| Compound | Symmetry | Method | Resistivity from phonons at 300 K (in the basal plane) [μΩ cm] | Resistivity from phonons at 300 K (along c) [μΩ cm] | Electron-phonon coupling constant λ | Electrons' mean free path at 300 K [nm] |
|---|---|---|---|---|---|---|
| tetragonal ZrTiAg | No. 123 | r²SCAN | 38.49 | 30.37 | 0.321 | 5.952 |